DFT results

r²SCAN+rVV10 gives the etch step (*Si)2SiF2 → the surface without it + SiF2(g) (SiF2 leaving; once the site has reacted with 1 F2) on Si(111) with one F on each top Si atom (A = 1.15 nm² per surface cell) (remark: this method missed its lab check on barriers; a lower path may exist; an adsorbed atom starts beneath the surface; other bonds change too) an energy barrier of the back reaction from the adsorbed products of 0.06 eV and a max_(i<j) (Ej − Ei) along the reaction path, including desorption of 2.76 eV. HSE06 gives substitutional Ti on an In site near the amorphous HfO₂/amorphous In₃GaZn₂O₈ interface (distance from interface 1 into the amorphous In₃GaZn₂O₈: 3.1 Å) (remark: one site in one model; shallow levels aren't counted) a stable charge q between the valence and conduction band edges of a-In₃GaZn₂O₈ of 1 e. TASK on r²SCAN geometries gives 3C-SiC (F-43m) with Sb on 6.25% of the C sites (3.0×10²¹ cm⁻³) (periodic array of neutral dopants, at the undoped r2SCAN lattice, no spin-orbit coupling) (remark: not checked against measurements) a ΔE on doping of the lowest split VBM level of -0.792 eV, a share of the valence-band-edge spectral weight in the lowest split level of 40 %, an Ev(doped) − Ev(undoped) for the second-lowest sublevel of the split edge of 0.685 eV and a SW of the 2nd-lowest VBM sublevel of 54 %. r2SCAN predicts that the N-for-O substitution in amorphous In-Ga oxide with 1 In to every 1 Ga (0 charge state, N coordinated to three Ga atoms at 1.89, 1.93 and 2.00 Å) (remark: a learned potential made the glass) has a Bader charge on that N atom of -1.17 e. LAK on r²SCAN geometries gives an O atom (bonded to 2 In and 2 Zn; 2.09 Å from the defect) at an O vacancy holding one H (charge -1; as H on metal; the missing O was bonded to 2 In and 2 Zn; nearest metals Zn at 1.8 Å, In at 2.0 Å, Zn at 2.3 Å, In at 2.7 Å and In at 3.7 Å) in amorphous In-Ga-Zn oxide (In:Ga:Zn = 5:1:6) (remark: such values missed their lab check; a learned potential made the glass; it may ionize in a larger cell; metals trap two of the electrons, and in HSE06 such forms are almost never as stable as charge +1) a ¹⁷O NMR quadrupolar coupling parameter C_Q of 2.51 MHz. DD-RSH-CAM predicts that Tiᵢ in rutile SnO₂ (remark: a lower state may be missing; this method missed its lab check on levels) has a zero-phonon line (ZPL) for hole capture at q = +3 of 2.69 eV, a relaxation energy for hole capture in charge state +3 of 1.27 eV, a mean phonon energy Eph for capture of a hole by the +3 charge state of 71 meV, a HR factor S, lower limit (h⁺ capture, charge state +3) of 17.8, a classical energy barrier for hole capture by multiphonon emission at charge +3 of 0.40 eV and an emission maximum assuming radiative hole capture by a center of charge +3 of 1.42 eV. HSE06 predicts that Co_Hf in monoclinic HfO₂ (spin magnetic moments of 3 and 2 μB in charge states +2 and +1, respectively, metastable in charge state +2) (remark: the same atoms are lower as another defect; the spin is unsure; the host also self-traps holes; from an extrapolated curve; such barriers missed their lab check, and real ones can be far lower) has a classical barrier to hole trapping by the defect in charge state +1, from configuration-coordinate curves of 0.18 eV and a non-radiative hole-capture barrier by Marcus theory, starting from charge state +1 of 0.20 eV. r²SCAN+rVV10 gives a wurtzite-phase Al₀.₆₇Sc₀.₃₃N(0001) layer between two platinum (001) contacts held at the same potential (8 cation planes thick, ordered alloy with zigzag chains of the rarer cation, fcc Pt strained to fit the film, abrupt single-domain model, at the interface that the polarization points away from) (remark: not checked against measurements; the electrode is strained by up to 5.8%) a number of contacts from film Al to electrode Pt, normalized by interface area of 7.2 per nm², a d_min(Al_film–Pt_electrode) of 2.80 Å and an average Al–Pt contact length (Al in the film, Pt in the electrode) of 2.88 Å. PBE0-D3(BJ)//ωB97X-D3(BJ) gives the gas-phase ion-pair formation e⁻ + IrOBr2 → IrOBr⁺ + Br⁻ + e⁻ (remark: not checked against measurements) a thermochemical reaction threshold ΔE(0 K) of 9.21 eV. PW6B95-D3(BJ)//ωB97X-D3(BJ) gives an intermediate species in the vapor-phase ligand exchange of RhCl(CO)₂ with AlH(CH₃)₂ producing RhH(CO)₂ and Al(CH₃)₂Cl (on the singlet surface, new bonds made with the old ones still present) (remark: not checked against measurements) an enthalpy relative to the separated reactants at 298 K of -244.1 kJ mol⁻¹. PBEsol + Boltzmann transport with a constant relaxation time gives TaH2 [Fm-3m] (r2SCAN structure) (remark: the same calculation in r2SCAN missed its lab check on Hall coefficients for a constant mean free path) a weak-field ordinary Hall coefficient at 295 K of -1.57 ×10⁻¹⁰ m³/C. ωB97M-V//r²SCAN+rVV10 predicts that the reaction Zn* + F* + HI(g) → ZnI* + HF(g) at a top Zn atom (originally bonded to 4 F and 1 O) on fluorinated wurtzite ZnO(10-10), with 11.9 F per nm² (1.34 nm² cell) (remark: not checked against measurements; the surface is metastable, as it has a lower form) has a ligand uptake energy (negative = exothermic) of -0.87 eV.